| Formula | Symmetry | Case | Functional | Total spin magnetic moment of the cell [Bohr magnetons] | max. atomic spin moment m_s [Bohr magnetons] |
|---|---|---|---|---|---|
| 2H-MoSe2 | P63/mmc | Co substituting for Mo, 1 in 8 | B1WC | 1 | 1.443 |